{"formula": "isolated slab with 4 metal-atom layers built from bulk non-polar Pbcn ZrO2 in the (111) orientation", "case": "clean slab, indexed to a 5.0 × 5.6 × 5.2 Å bulk cell", "xc": "r2SCAN on r2SCAN+rVV10 geometries", "remark": "not checked against measurements", "bulk energy of the parent phase with respect to monoclinic P21/c bulk [meV per cation]": 125.9}
{"formula": "unsupported 8-cation-layer Hf0.5Zr0.5O2 (001) slab cleaved from the tetragonal P42/nmc phase", "case": "indexed on a 3.6 × 3.6 × 5.2 Å cell, Hf and Zr in alternate planes, in-plane lattice relaxed, with areas as cut, bare", "xc": "PBEsol on r2SCAN+rVV10 geometries", "remark": "not checked against measurements", "bulk energy of the parent phase with respect to monoclinic P21/c bulk [meV per cation]": 106.7}
{"formula": "slab model of the orthorhombic Pca21 HfO2 (011) surface (free-standing, 8 cation layers)", "case": "c-axis polarization, per 37 Å² cell: 2 extra OH⁻ on the positive side, 2 extra H⁺ on the negative side", "xc": "r2SCAN+rVV10", "remark": "not checked against measurements", "bulk energy of the parent phase with respect to monoclinic P21/c bulk [meV per cation]": 44.8}